NiSi [Pnma, no. 62], As_Si-H_i pair, MnP type structure, 96-site supercell, 3.77 Å apart, sharing 1 host neighbour, H beside 3 Ni and 2 Si; PBEsol on rescaled r²SCAN geometries (remark: not checked against measurements); binding energy (positive if they attract): -0.011 eV
Ir [Fm3̄m, no. 225], F_Ir–O_Ir defect pair, with both F and O off-center,, 108-site supercell, 2.36 Å apart, on lattice sites 2.72 Å apart, sharing no host neighbours, F beside 3 Ir, O beside 2 Ir; PBEsol on rescaled r²SCAN geometries (remark: the same calculation in r2SCAN missed its lab check on indium's pairs in Cu and Ag; may include binding to the vacancies beside the guests; the interaction reaches far, so further shells and periodic images may matter); binding energy (positive if they attract): 0.616 eV
RuAl [Pm3̄m, no. 221], C_i-N_i defect pair, CsCl type structure, 108-site supercell, 3.02 Å apart, sharing 2 host neighbours, C beside 2 Al and 4 Ru, N beside 2 Al and 4 Ru; r²SCAN (remark: not checked against measurements); binding energy (positive if they attract): -0.123 eV
Ru [P6₃/mmc, no. 194], Mo_Ru-O_i pair, 96-site supercell, 2.78 Å apart, sharing 3 host neighbours, O beside 4 Ru; PBEsol on rescaled r²SCAN geometries (remark: not checked against measurements); binding energy (positive if they attract): 0.016 eV
Co [Fm3̄m, no. 225], Ti_Co-N_i pair, 108-site supercell, 3.92 Å apart, sharing 1 host neighbour, N beside 6 Co; PBEsol on rescaled r²SCAN geometries (remark: not checked against measurements); binding energy (positive if they attract): -0.028 eV
Cu [Fm3̄m, no. 225], Co_Cu–Mn_Cu defect pair, 108-site supercell, 3.57 Å apart, on lattice sites 3.57 Å apart, sharing 4 host neighbours, parallel moments; PBEsol on rescaled r²SCAN geometries (remark: the same calculation in r2SCAN missed its lab check on indium's pairs in Cu and Ag); binding energy (positive if they attract): 0.033 eV
single Sc atom on Te-deficient freestanding monolayer 1H-MoTe₂, one Te atom removed from the top surface; HSE06+rVV10 on r²SCAN+rVV10 geometries (remark: the same calculation in r2SCAN+rVV10 missed its lab check); binding energy (at its deepest site, against the free atom, positive if bound): 5.42 eV; energy relative to the free atom (at the transition state for passing through): -1.95 eV; energy relative to an adatom on the pristine sheet (at its deepest site): -3.85 eV; energy relative to an adatom on the pristine sheet (at the transition state for passing through): -0.37 eV
one cesium atom on free-standing monolayer 1H-WS₂ with a vacancy of one tungsten and three of its sulfur neighbours (cut from the upper face); RPBE on r²SCAN+rVV10 geometries (remark: the same calculation in r2SCAN+rVV10 missed its lab check); binding energy (at its deepest site, against the free atom, positive if bound): 2.38 eV; energy relative to the free atom (at the transition state for passing through): 3.10 eV; energy relative to an adatom on the pristine sheet (at its deepest site): -1.49 eV; energy relative to an adatom on the pristine sheet (at the transition state for passing through): 3.99 eV